Calculated properties

pristine molybdenum (110) substrate, surface Mo atom (bonded to 10 Mo, and to O and Mo of the adsorbate; level with the adsorbate-free surface's top heavy atom; one of 3 alike) beside the adsorbed product of the step MoO2Cl* → MoO2* + Cl* (earlier: MoO2Cl2 dissociates at its bond to Cl), adsorbate coverage of 0.89 per nm²; r2SCAN ΔSCF on r2SCAN+rVV10 geometries (remark: its lab check passed, but had no case like this; the product may have lower forms); Mo 3d5/2 BE (vs. E_F, one-point calibration to experiment): 227.85 eV; Mo 3d5/2 binding energy shift relative to the substrate peak: -0.05 eV; Mo 3d5/2 XPS shift due to initial-state effects, measured from the substrate's own peak: -0.05 eV; Mo 3d5/2 final-state shift vs. the substrate line: 0.00 eV